Computed values

SiSn (Pmna), (100) surface, 8.3 Å film, hydrogen-capped
functional: r2SCAN
surface energy referenced to the bulk and molecular H₂: 0.165 J/m²

GeSi₅(010) slab (P2/c), 10.9 Å film, hydrogen-capped
functional: optB88-vdW
remark: doubtful: it includes the strain energy of another functional's geometry
surface energy referenced to the bulk and molecular H₂: 0.591 J/m²

ordered Sn₀.₂₅Ge₀.₇₅(110) slab (Pmm2), 10.6 Å film, hydrogen-capped
functional: r²SCAN+SOC
remark: doubtful: it includes the strain energy of another functional's geometry
surface energy referenced to the bulk and molecular H₂: 0.443 J/m²

SnGe₂(001) slab (C2/m), 8.2 Å film, hydrogen-capped
functional: r2SCAN
surface energy referenced to the bulk and molecular H₂: 0.345 J/m²

lonsdaleite silicon(101̄1) slab, 4.4 Å film, hydrogen-capped
functional: r2SCAN
surface energy referenced to the bulk and molecular H₂: 0.306 J/m²

ordered Sn₀.₅Ge₀.₅(001) slab (P2₁), 15.1 Å film, hydrogen-capped
functional: PET-OMat-S (machine-learned potential)
surface energy referenced to the bulk and molecular H₂: 0.583 J/m²

ST12 germanium(100) slab, 11.9 Å film, hydrogen-capped
functional: optB88-vdW
remark: doubtful: it includes the strain energy of another functional's geometry
surface energy referenced to the bulk and molecular H₂: 0.451 J/m²

ordered Sn₀.₅Ge₀.₂₅Si₀.₂₅(100) slab (Ama2), 8.5 Å film, hydrogen-capped
functional: r2SCAN
surface energy referenced to the bulk and molecular H₂: 0.199 J/m²

Ge₅Si(010) slab (P2₁/m), 8.0 Å film, hydrogen-capped
functional: PBEsol
surface energy referenced to the bulk and molecular H₂: 0.296 J/m²

GeSi3 (Pmmn), (001) surface, 5.5 Å film, hydrogen-capped
functional: r2SCAN
remark: doubtful: the cell's symmetry or starting geometry may have kept it from a lower structure
surface energy referenced to the bulk and molecular H₂: 0.604 J/m²

ordered Si₀.₅Ge₀.₂₅Sn₀.₂₅(010) slab (Fmm2), 19.4 Å film, hydrogen-capped
functional: r²SCAN+SOC
remark: doubtful: it includes the strain energy of another functional's geometry
surface energy referenced to the bulk and molecular H₂: 0.305 J/m²

Ge₂Si(001) slab (C2), 12.1 Å film, hydrogen-capped
functional: LDA
remark: doubtful: it includes the strain energy of another functional's geometry
surface energy referenced to the bulk and molecular H₂: 0.062 J/m²